crystal	system	functional	remark	result
reaction MoCp2* → Mo(Cp)* + (Cp)* on Mo(111)	-	harmonic transition-state theory on RPBE//rev-vdW-DF2	-	log10 of the forward rate coefficient in s⁻¹ at 200 °C 7.6; log10 of the forward rate coefficient in s⁻¹ at 300 °C 8.6; log10 of the forward rate coefficient in s⁻¹ at 400 °C 9.2; log10 of the reverse rate constant in s⁻¹ at 300 °C, per site at unit coverages -2.6
the reaction Ru(dmbd)(CO)3* + O* → Ru(CH3C(CH)C(CH2)CH3)(CO)3* + OH* on Ru(10-15)	dmbd: 2,3-dimethylbutadiene	harmonic transition-state theory on r2SCAN+rVV10//rev-vdW-DF2	the same calculation in rev-vdW-DF2 missed its lab check on barriers; only an estimate, as no saddle converged	log10 of the site-normalized forward rate constant in s⁻¹ at unit coverages, 200 °C -0.9; log10 of the site-normalized forward rate constant in s⁻¹ at unit coverages, 300 °C 1.7; log10 of the site-normalized forward rate constant in s⁻¹ at unit coverages, 400 °C 3.6; log10 of the reverse rate constant in s⁻¹ at 300 °C, per site at unit coverages -11.2